Simulation summary

YInGa2N4 in P3m1 by GGA-PBEsol => bulk modulus 142 GPa
RbNaNb2O6 in Pm by MACE-MPA-0 (machine-learned potential) => bulk modulus 79 GPa
V3Ag in Cmmm, no. 65 by GGA-PBEsol => bulk modulus 175 GPa
Ba2MgAl7 in P-4m2, no. 115 by SevenNet-0 (machine-learned potential) => bulk modulus 40 GPa
Ti2NbIn in Fm-3m, no. 225 by PET-OMat-S (machine-learned potential) => bulk modulus 121 GPa
CrB-type NiB by GGA-PBEsol => bulk modulus 283 GPa
Hf2VAu in P4/mmm, no. 123 by SevenNet-0 (machine-learned potential) => bulk modulus 144 GPa
RuPt4 in I4/m by GGA-PBEsol => bulk modulus 301 GPa
CaLaCuGa in F-43m by HSEsol => bulk modulus 52 GPa
ZnNbPt2 in P4/mmm, no. 123 by DFT-LDA => bulk modulus 239 GPa
TaAs in I41md, no. 109 by PET-OMAD-S (machine-learned potential) => bulk modulus 179 GPa
AlIn5SbAs5 in P1, no. 1 by GGA-PBEsol => bulk modulus 50 GPa
MnCoIrSn in Pmmm, no. 47 by MACE-MPA-0 (machine-learned potential) => bulk modulus 190 GPa
CdZrN2 in R-3m, no. 166 by DFT-LDA => bulk modulus 202 GPa
RhNiHg2 in P4/mmm, no. 123 by MACE-MPA-0 (machine-learned potential) (remark: doubtful: it relaxed to a cell whose proportions differ from the given one's by over 8%) => bulk modulus 125 GPa
Au2CuAl in Cmmm, no. 65 by GGA-PBEsol (remark: doubtful: it relaxed to a cell whose proportions differ from the given one's by over 8%) => bulk modulus 158 GPa
Tl2ZnSiTe4 in I-42m, no. 121 by SevenNet-0 (machine-learned potential) => bulk modulus 24 GPa
Hf4ZrN4 in I4/m by SevenNet-l3i5 (machine-learned potential) => bulk modulus 204 GPa
Rh2CdGa3 in Fmmm, no. 69 by PET-MAD-S 1.6 (machine-learned potential) => bulk modulus 112 GPa
ordered SrS0.2Se0.8 in I4/mmm, no. 139 by GGA-PBEsol => bulk modulus 47 GPa
Zr2Co3Al in R-3m, no. 166 by HSE06 hybrid DFT => bulk modulus 163 GPa
Al3P2As in Imm2, no. 44 by GFN1-xTB (tight binding) => bulk modulus 69 GPa
Zr4C2SbTe in P-6m2 by GGA-PBEsol => bulk modulus 148 GPa
In4Cu4BiSb3 in P-43m by HSE06 hybrid DFT => bulk modulus 65 GPa